DFT results

According to r2SCAN+U+rVV10 shifted to the HSE06 gap, C₁₀H₂₀MnO₁₂ (P-1, triclinic) has a principal refractive index at 589 nm (50° from a) of 1.52, a 589 nm refractive index for polarization 31° off the c-axis of 1.72 and a refractive index for 589 nm light polarised at an angle of 33° to the b-axis of 1.76. At the r2SCAN+rVV10 shifted to the HSE06 gap level, the thallium strontium uranium selenide Tl₂SrUSe₄ (P2/m, monoclinic) shows a principal refractive index at 589 nm (42° from a) of 2.64, a refractive index n along [010] at λ = 589 nm of 2.78 and a 589 nm refractive index for polarization 24° off the c-axis of 2.79. According to r2SCAN shifted to the HSE06 gap, the rubidium strontium copper fluoride Rb₂SrCuF₆ (I4/mmm, tetragonal) has a n_o(589 nm) of 1.44 and a real part of the refractive index for E ∥ c at 589 nm of 1.45. At the r2SCAN shifted to the HSE06 gap level, the thallium yttrium fluoride TlY₂F₇ (Cmmm, orthorhombic) shows a refractive index along the a axis at 589 nm of 1.57, a refractive index n along [010] at λ = 589 nm of 1.58 and a real part of the refractive index for E ∥ c at 589 nm of 1.57.